β-Si$_3$N$_4$(0001) with 6.0 Si-H and 6.0 NH per nm² and adsorbed CH$_4$, molecular adsorption, coverage 0.67 nm⁻²; r²SCAN+rVV10; E$_{def}$,surf: 0.00 eV; energy cost of distorting the adsorbate from its free geometry to its adsorbed geometry: 0.00 eV; adsorbate-slab interaction energy, excluding deformation energies: -0.17 eV; adsorption energy contribution from nonlocal vdW correlation: -0.11 eV; change in zero-point energy upon adsorption: 0.04 eV; maximum harmonic frequency of the adsorbate: 3143 cm⁻¹
intermediate (INT) along the aqueous-phase pathway for W–O bond breaking by F⁻ in the WO$_2$(OH)-OWO$_2$OH cluster model of WO$_3$, no further explicit waters, etchant at 1 mol/L, a path on which the metal first binds the new group; at this point: with the bond whole and a new group other than water on the metal; ωB97M-V/SMD//B3LYP-D4; bond order (Wiberg) of the W–O linkage to the departing fragment: 0.78; IAO-derived charge of the tungsten center: 2.15 e; IAO atomic charge on the departing O atom: -0.84 e; Wiberg bond index of the newly formed W–F bond: 0.59
diffusion of the Al vacancy along the coincidence interface of IrAl(110) with O-terminated α-quartz SiO2(0001), periodic interface cell with 10:6 surface cells, 0° between the lattices, SiO$_2$ strain 1.4% × -0.6%; RPBE (remark: the same calculation in r2SCAN missed its lab check; an idealized interface); point-defect segregation energy from bulk IrAl (negative if exothermic): 1.43 eV
GaN (P63mc), recoiling Ga atom, wurtzite structure, bonded to 4 N, 192-atom cell at 0 K, kicked about 3° off [10-10], 59° from pointing at a bonded neighbour, on a line that passes 0.6 Å from the N atom 3.7 Å ahead, one trajectory after a recoil of 51.4 eV; PBEsol on r²SCAN geometries (remark: not checked against measurements); trajectory's peak potential energy above that of the defect-free crystal: 36.23 eV
wurtzite AlN (P6$_3$mc), $\mathrm{Zr_{Al}}$–$\mathrm{O_{N}}$ center, charge +1, spin 1/2, about Cs symmetry, nucleus: Zr with 4 N at 2.04 to 2.69 Å and 1 O at 2.20 Å, part of the defect and with the most spin; DFT-HSE06 (remark: hardly checked against measurements for such a metal; much of the isotropic part may be the PAW potential's error; the isotropic part is numerically unsure by about 3 MHz; the orbital term is left out, and may be large; the isotropic part lacks core polarization); smallest-magnitude principal value of the ⁹¹Zr hyperfine tensor: 69.5 MHz; ⁹¹Zr principal hyperfine coupling constant of intermediate magnitude: 91.1 MHz; largest-magnitude principal value of the ⁹¹Zr hyperfine tensor: 144 MHz
(OH + H)/Si(100)-(2×1) (one pair per dimer, all OH on one side of the row), C atom (in C2H2; bonded to H and C, and to Si of the surface; one of 2 alike) of reacted C2H2 (inserted into a surface Si-Si bond), coverage 0.85 × 10¹⁴ cm⁻²; r²SCAN on r²SCAN+rVV10 geometries (remark: the surface is metastable, as it has a lower form; other products may be lower); Bader charge on C in the ground state: -0.73 e; spread of initial-state C 1s binding-energy shifts over like sites (maximum minus minimum): 0.10 eV
rutile SnO$_2$, $\mathrm{Sb_{Sn}}$–$\mathrm{N_{O}}$ center, charge +1, spin 1/2, about Cs symmetry, nucleus: O with 3 Sn at 2.06 to 2.08 Å, 2.94 Å from the atom with the most spin, mean of 2 alike; r²SCAN on HSE06 geometries (remark: in a test radical the isotropic part was over 25% off the all-electron value); a$_{iso}$(¹⁷O): -2.10 MHz; anisotropic part b of the ¹⁷O hyperfine interaction (A∥ = a$_{iso}$ + 2b): -2.89 MHz
O vacancy with added 2 F near the interface of nitrided SiO2 on the polar faces of 4H-SiC, nitrided a-SiO$_2$ on 4H-SiC(0001), Si face, interface 1, 0.9 Å into the SiO$_2$; DFT-r2SCAN (remark: one site in one model; shallow levels aren't counted); charge state stable throughout the bandgap of 4H-SiC: 0.00 e
Ru (P6$_3$/mmc), interstitial-substitutional C-S pair (S on the Ru site), 96-atom host supercell, defects separated by 4.73 Å, no host atom adjacent to both, 6 ruthenium atoms next to the carbon; DFT-r2SCAN (remark: not checked against measurements; the interaction reaches far, so further shells and periodic images may matter); binding energy E$_b$ (positive values indicate an attractive interaction): 0.203 eV
atomic H adsorbed on Al-terminated Al3Ti(110) precovered with 8.6 CH3 per nm², 1.4 nm² cell; rev-vdW-DF2 (remark: the surface itself rearranges; the layer rearranges into a lower form than its reference; the layer is metastable); shortest interfacial H–Ti bond, adsorbate H to surface Ti: 1.84 Å; shortest interfacial H–Al bond, adsorbate H to surface Al: 1.91 Å
N-for-O substitution in amorphous In-Zn oxide with 5 In to every 1 Zn, at an O site with original In–O bond lengths of 2.04, 2.07 and 2.11 Å; DFT-r2SCAN (remark: a learned potential made the glass; not checked against measurements, and a related check on crystals missed; a single hole may be bound too weakly; one site in one model; includes a lasting rearrangement of the glass); E$_c$ − ε(0/-1): -0.23 eV; acceptor ionization energy (0/-1): 1.03 eV
InGaZnO4 (P2/m), Re on Ga's site, Ga and Zn ordered in rows, charge +1, spin 3/2, about C1 symmetry, nucleus: Ga with 5 O at 1.85 to 2.21 Å, 3.5 Å from the atom with the most spin; DD-PBE0 on HSE06 geometries; e²qQ/h for ⁶⁹Ga: 13.6 MHz; site spin magnetisation (Voronoi-cell integration): 0.018 electrons
reaction AlH3(N(CH3)3)* → AlH2(N(CH3)3)* + H* on Al/Rh-terminated RhAl(110) precovered with 15.8 Al per nm², surface cell area 1.01 nm²; rev-vdW-DF2 (remark: this method missed its lab check on clean surfaces' barriers; the barrier may be too high, as the path starts above the reactants' lowest state; the surface itself rearranges); TS energy vs. gas-phase reactant: -0.69 eV; ΔE$_{TS}$ relative to the clean surface (gas-phase reference for both): 2.42 eV
α-cristobalite SiO$_2$(101) with a single-silanol density of 4.9 nm⁻², band of the symmetric Si-C stretch of CH3 bonded to Si (one mode per cell) at the reacting site after the step O-H* + SiMe3(NMe2) → O-SiMe3* + HNMe2, cell area 1.6 nm²; r²SCAN+rVV10 (remark: the product may have lower forms); mean length of the bonds involved in the stretch: 1.861 Å; interatomic force constant along the bond axis, from the Cartesian Hessian: 15.1 eV/Å²
zinc-blende ZnS (F-43m), interstitial As; DFT-r2SCAN; d$_{NN}$(As–S) at q = +2: 2.26 Å; d$_{NN}$(As–Zn) at q = +1: 2.28 Å; d$_{NN}$(As–S) at q = 0: 2.18 Å; d$_{NN}$(As–S) at q = -1: 2.20 Å
non-crystalline Ga-Zn oxide of metal composition Ga:Zn = 2:1, Ga atom (bonded to 4 O; 3.91 Å from the defect) at interstitial H (charge -1; as a hydroxyl; nearest metals Ga at 2.4 Å, Zn at 2.4 Å, Zn at 2.5 Å, Ga at 3.0 Å and Ga at 3.4 Å); LAK on r²SCAN geometries (remark: such values missed their lab check; a learned potential made the glass; metals trap two of the electrons; includes a lasting rearrangement of the glass); ⁷¹Ga quadrupole coupling C_Q (eQV_zz/h): -13.4 MHz
SiHBr* dissociation to SiBr* + H* over Si-terminated HfSi(210) (lattice constants b < c < a); RPBE//rev-vdW-DF2 (remark: not checked against measurements); reaction energy for separately adsorbed reactants and products: 0.20 eV
Al$_3$Pd$_2$ (P$\bar{3}$m1), freestanding 0.44-nm-diameter nanowire oriented along the [0001] direction, Al$_3$Pd$_2$ per period, 5 atoms in total; RPBE on rescaled r²SCAN geometries (remark: this method missed its lab check on elements' work functions); electron work function: 4.07 eV
bare monoclinic HfO2(001), C atom (bonded to H, 2 C and Ru; one of 4 alike) of intact adsorbed Ru(EtCp)2, coverage 0.95 per nm²; PBEsol ΔSCF on r²SCAN+rVV10 geometries (remark: not checked against measurements; the surface is metastable, as it has a lower form; partly dissociated, with a bond stretched by over 18%; a bond of the surface opens); core-level C 1s binding-energy shift (relative to C bonded to H, 2 C and Ru in gaseous Ru(EtCp)2, a mean over 4 such atoms): 0.46 eV
an As vacancy near the interface of pseudomorphic In0.5Ga0.5As on InP(001), 0.8 Å into the In0.5Ga0.5As from interface 1; DFT-HSE06 (remark: one site in one model; one charge is only metastable; this method missed its lab check); trap energy E$_T$ − E$_V$ for the +3/+2 transition, with respect to the In$_{0.5}$Ga$_{0.5}$As valence band: -0.04 eV; trap energy E$_T$ − E$_V$ for the +3/+1 transition, with respect to the In$_{0.5}$Ga$_{0.5}$As valence band: -0.27 eV; trap energy E$_T$ − E$_V$ for the +2/+1 transition, with respect to the In$_{0.5}$Ga$_{0.5}$As valence band: -0.50 eV; trap energy E$_T$ − E$_V$ for the +1/0 transition, with respect to the In$_{0.5}$Ga$_{0.5}$As valence band: 0.69 eV; trap energy E$_T$ − E$_V$ for the +1/-1 transition, with respect to the In$_{0.5}$Ga$_{0.5}$As valence band: 0.63 eV; trap energy E$_T$ − E$_V$ for the 0/-1 transition, with respect to the In$_{0.5}$Ga$_{0.5}$As valence band: 0.57 eV
non-crystalline In-Ga oxide of metal composition In:Ga = 2:1, O atom (bonded to 1 In and 2 Ga; to 2 In and 2 Ga without the defect; 2.68 Å from the defect) at an O vacancy holding one H (charge +1; as H on metal; the missing O was bonded to 2 In and 2 Ga; nearest metals Ga at 1.8 Å, In at 2.2 Å, Ga at 2.3 Å, In at 2.4 Å and Ga at 3.4 Å); DFT-r2SCAN (remark: such values missed their lab check; a learned potential made the glass; the structure isn't a minimum in HSE06); nuclear quadrupole coupling constant C_Q of ¹⁷O: 4.81 MHz; EFG asymmetry parameter η: 0.84
non-crystalline In-Ga oxide of metal composition In:Ga = 1:2, O atom (bonded to 1 In and 2 Ga; 3.57 Å from the defect) at interstitial H (charge +1; as a hydroxyl; nearest metals Ga at 2.3 Å, Ga at 2.4 Å, In at 2.5 Å, Ga at 3.0 Å and In at 3.0 Å); DFT-r2SCAN (remark: not checked against measurements; a learned potential made the glass; without the cell's charged background, about 0.2 eV higher per unit of positive charge; with the core hole its sign may differ); initial-state O 1s core-level binding energy shift relative to the O average in the defect-free film: 0.08 eV; initial-state contribution to the O 1s binding energy shift, referenced to the same atom with no defect present: 0.18 eV
a single Cr adatom on monolayer h-BN; rev-vdW-DF2 (remark: the same calculation in r2SCAN+rVV10 missed its lab check on metal adatoms); adatom binding energy relative to the free atom (negative = bound): -0.246 eV
ZnO:H (P6₃mc) with [H] = 5.9×10²⁰ cm⁻³ (1.39% of O sites), neutral dopants in a periodic supercell, undoped r2SCAN lattice parameters, without SOC; TASK on r²SCAN geometries (remark: not checked against measurements); ε$_F$ − ε$_c$ for the undoped host with a jellium background at matched electron concentration: 0.793 eV
bare Ir(111), band of the antisymmetric C-H stretch of CH3 bonded to Si (6 modes per cell) at the reacting site before the step SiMe3* → SiMe2* + Me* (earlier: SiMe3(NMe2) dissociates at its bond to NMe2), 1.0 nm² cell; r²SCAN+rVV10 (remark: not checked against measurements); IR band intensity per simulation cell (electric field along the surface normal): 24 km/mol
decomposition of chemisorbed or physisorbed HfNBr$_3$ to surface-bound HfNBr$_2$ and Br on Hf/N-terminated HfN(100); r²SCAN+rVV10//rev-vdW-DF2 (remark: this method puts whole depositions too far uphill); reaction energy for separately adsorbed reactants and products: 0.32 eV
amorphous indium gallium zinc oxide (In:Ga:Zn = 10:1:1 in atomic ratio) with interstitial oxygen; DFT-r2SCAN (remark: a learned potential made the glass; not checked against measurements; it may sooner change its charge at most sites; a lower hop is often missed); standard deviation over sites of the lowest single-hop barrier (charge -2, the spare oxide ion moves on): 0.31 eV; standard deviation over sites of the lowest single-hop barrier (charge 0, the O-O bond passes to another pair of O): 0.32 eV
amorphous mixed oxide of indium, gallium and zinc in the atomic proportions 1:3:2, H atom (of a hydroxyl; nearest O at 0.983 and 1.80 Å; its O has Zn at 1.95 Å (which has 5 O), In at 2.10 Å (6 O)) at interstitial H (charge +1; as a hydroxyl; nearest metals Zn at 2.3 Å, In at 2.6 Å, Ga at 2.8 Å, Zn at 2.9 Å and Ga at 2.9 Å); LAK on r²SCAN geometries (remark: such values missed their lab check, which had only other elements; a learned potential made the glass; includes a lasting rearrangement of the glass); ²H NMR quadrupolar coupling parameter C_Q: 0.235 MHz; EFG asymmetry parameter η: 0.09
reaction TiF4(g) + 3/2 Si2H6(g) → TiSi2(s) + SiF4(g) + 9/2 H2(g); r²SCAN+rVV10//rev-vdW-DF2 (remark: this method missed its lab check, putting depositions too far uphill); ΔE$_{rxn}$ (electronic): -1.81 eV; reaction Gibbs energy at 200 °C with all gaseous species at partial pressures of 1 bar: -3.15 eV; reaction Gibbs energy at 300 °C with all gaseous species at partial pressures of 1 bar: -3.39 eV; reaction Gibbs energy at 400 °C with all gaseous species at partial pressures of 1 bar: -3.65 eV
the aqueous cleavage of the Ge-O bond of GeH(SiH3)2-OH (a cluster model of SiGe) by acid hydrolysis with H3O⁺, 3 further explicit waters, etchant at 1 mol/L, associative path; r²SCAN-D4/SMD//B3LYP-D4 (remark: this method missed its lab check); Gibbs free energy of association of the separated reactants into the reactant complex at 25 °C: 20.0 kJ mol⁻¹; Gibbs energy of the addition intermediate at 25 °C measured from the isolated reactants: 28.3 kJ mol⁻¹; Gibbs free energy ΔG at 25 °C of the second transition state, in which the Ge–O bond breaks and H is transferred, referenced to infinitely separated reactants: 25.2 kJ mol⁻¹; ΔG of the product complex vs. separated reactants (25 °C): 20.2 kJ mol⁻¹
CF on clean anatase TiO$_2$(101), molecular adsorption, coverage 0.86 nm⁻²; r²SCAN+rVV10 (remark: a self-trapped state could be lower; the gap nearly closes, so it's sensitive to the cell and method; at best metastable, as a reacted form is lower in r2SCAN+rVV10; a bond of the surface opens); adsorbate net charge from Bader analysis: 0.60 e; adsorbate-induced shift of the vacuum level: -0.16 eV; unsigned net spin moment of the adsorbate by Hirshfeld population analysis: 0.00 μ_B
ordered GeSe$_{0.75}$S$_{0.25}$ (P$\bar{1}$), $\mathrm{I_{S}}$ center, chemically ordered alloy; DFT-HSE06; d$_{NN}$(I–Ge) at q = +1: 2.81 Å; off-center distance of the I dopant, charge state +1: 0.06 Å